tetragonal PtHg in No. 123, (110) surface plane, 16.8 Å thick film
functional: r²SCAN+rVV10
surface energy per unit area: 1.31 J m-2

hexagonal Ca$_3$Ag$_3$As$_2$Sb in No. 189, (10-10) surface plane, 18.7 Å thick film
functional: r²SCAN+rVV10
remark: doubtful
E$_{vac}$ − E$_F$: 2.22 eV

Na2TlAs in P21/m, (010) surface, 11.3 Å film
functional: optB86b-vdW
CBM depth below vacuum: 3.06 eV

cubic LiMgN in No. 216, (110) surface plane, 8.8 Å thick film
functional: r2SCAN
surface energy per unit area: 1.51 J m-2